r²SCAN gives monoclinic rubidium dihydrogen phosphate [P2₁/c] an elastic stiffness constant C44 of 8.5 GPa, an elastic stiffness constant C55 of 11.8 GPa, an elastic stiffness constant C66 of 14.6 GPa, an elastic stiffness constant C15 of 5.8 GPa, an elastic stiffness constant C25 of -4.8 GPa and an elastic stiffness constant C35 of -6.1 GPa. r²SCAN gives HfPt₄Cu₃ [I4/mmm] an elastic stiffness constant C11 of 278 GPa, an elastic stiffness constant C12 of 172 GPa, an elastic stiffness constant C13 of 183 GPa, an elastic stiffness constant C33 of 254 GPa, an elastic stiffness constant C44 of 89.6 GPa and an elastic stiffness constant C66 of 109 GPa. r²SCAN+rVV10 gives Sr₂IrC [Immm] an elastic stiffness constant C11 of 343 GPa, an elastic stiffness constant C12 of 4.9 GPa, an elastic stiffness constant C13 of 2.4 GPa, an elastic stiffness constant C22 of 73.2 GPa, an elastic stiffness constant C23 of 11.9 GPa and an elastic stiffness constant C33 of 32.5 GPa. r²SCAN predicts that CaAgGa [Imm2] has an elastic stiffness constant C44 of 25.9 GPa, an elastic stiffness constant C55 of 32.5 GPa and an elastic stiffness constant C66 of 20.6 GPa. r²SCAN+U predicts that ZnAlVO4 [Imma] has an elastic stiffness constant C11 of 329 GPa, an elastic stiffness constant C12 of 101 GPa, an elastic stiffness constant C13 of 158 GPa, an elastic stiffness constant C22 of 338 GPa, an elastic stiffness constant C23 of 152 GPa and an elastic stiffness constant C33 of 288 GPa. r²SCAN gives SrMn₃P₂ [C2/m] an elastic stiffness constant C44 of 42.3 GPa, an elastic stiffness constant C55 of 19.2 GPa, an elastic stiffness constant C66 of 52.7 GPa, an elastic stiffness constant C15 of 12.8 GPa, an elastic stiffness constant C25 of 8.2 GPa and an elastic stiffness constant C35 of 26.8 GPa. r²SCAN+rVV10 predicts that MnRhBi₃ [Cmmm] has an elastic stiffness constant C44 of 4.7 GPa, an elastic stiffness constant C55 of 18.1 GPa and an elastic stiffness constant C66 of 7.0 GPa. r²SCAN gives Ca₂PdCu [P2₁/m] an elastic stiffness constant C11 of 71.7 GPa, an elastic stiffness constant C12 of 38.2 GPa, an elastic stiffness constant C13 of 28.0 GPa, an elastic stiffness constant C22 of 75.7 GPa, an elastic stiffness constant C23 of 36.6 GPa and an elastic stiffness constant C33 of 67.4 GPa. r²SCAN+rVV10 gives C₂₆H₄₆O₄ [P-1] an elastic stiffness constant C24 of -4.4 GPa, an elastic stiffness constant C25 of 0.3 GPa, an elastic stiffness constant C26 of 4.6 GPa, an elastic stiffness constant C34 of 0.4 GPa, an elastic stiffness constant C35 of 9.5 GPa and an elastic stiffness constant C36 of -2.9 GPa. r²SCAN gives NpAsS [P2₁/m] an elastic stiffness constant C46 of 1.1 GPa. r²SCAN+rVV10 gives Ba₃GaAs [C2/m] (remark: elastically unstable) an elastic stiffness constant C46 of -8.1 GPa. r²SCAN gives DyCd [Pm-3m] an elastic stiffness constant C11 of 83.3 GPa, an elastic stiffness constant C12 of 53.0 GPa and an elastic stiffness constant C44 of 45.6 GPa. r²SCAN gives CaNiCu4 [P-6m2] an elastic stiffness constant C11 of 166 GPa, an elastic stiffness constant C12 of 74.9 GPa, an elastic stiffness constant C13 of 81.5 GPa, an elastic stiffness constant C33 of 220 GPa and an elastic stiffness constant C44 of 54.8 GPa. r²SCAN gives Pd₅Al₆ [Immm] an elastic stiffness constant C44 of 83.4 GPa, an elastic stiffness constant C55 of 48.2 GPa and an elastic stiffness constant C66 of 82.0 GPa. r²SCAN predicts that HgFe(SCN)₄ (iron mercury thiocyanate) [I-4] has an elastic stiffness constant C16 of -0.6 GPa. r²SCAN predicts that Y2Ir2Al [Immm] has an elastic stiffness constant C11 of 210 GPa, an elastic stiffness constant C12 of 102 GPa, an elastic stiffness constant C13 of 107 GPa, an elastic stiffness constant C22 of 248 GPa, an elastic stiffness constant C23 of 64.9 GPa and an elastic stiffness constant C33 of 188 GPa. r²SCAN+rVV10 gives Ba₂Sr₂Sb₂S [I4/mmm] an elastic stiffness constant C11 of 87.4 GPa, an elastic stiffness constant C12 of 7.8 GPa, an elastic stiffness constant C13 of 12.5 GPa, an elastic stiffness constant C33 of 80.9 GPa, an elastic stiffness constant C44 of 13.4 GPa and an elastic stiffness constant C66 of 17.4 GPa. r²SCAN+U predicts that ZnNi3O7 [R-3] has an elastic stiffness constant C15 of 1.4 GPa. r²SCAN+rVV10 gives In₂SiS₃ [P-1] an elastic stiffness constant C24 of -2.5 GPa, an elastic stiffness constant C25 of 0.6 GPa, an elastic stiffness constant C26 of -4.6 GPa, an elastic stiffness constant C34 of -0.3 GPa, an elastic stiffness constant C35 of 3.5 GPa and an elastic stiffness constant C36 of -0.1 GPa. r²SCAN predicts that Ca₂CdP₂ [Cmc2₁] has an elastic stiffness constant C11 of 129 GPa, an elastic stiffness constant C12 of 35.1 GPa, an elastic stiffness constant C13 of 30.3 GPa, an elastic stiffness constant C22 of 96.9 GPa, an elastic stiffness constant C23 of 36.1 GPa and an elastic stiffness constant C33 of 65.9 GPa. r²SCAN predicts that YSiF₇ [P2₁] has an elastic stiffness constant C46 of 3.8 GPa. r²SCAN predicts that LaIn(PO4)2 [P-3] has an elastic stiffness constant C15 of -5.1 GPa. r²SCAN gives Ba₂MoO₅ [P1] an elastic stiffness constant C44 of 23.8 GPa, an elastic stiffness constant C55 of 17.8 GPa, an elastic stiffness constant C66 of 36.5 GPa, an elastic stiffness constant C14 of 0.0 GPa, an elastic stiffness constant C15 of 0.6 GPa and an elastic stiffness constant C16 of -0.1 GPa. r²SCAN gives SrWON₂ [P1] an elastic stiffness constant C45 of 1.4 GPa, an elastic stiffness constant C46 of -3.0 GPa and an elastic stiffness constant C56 of -16.3 GPa.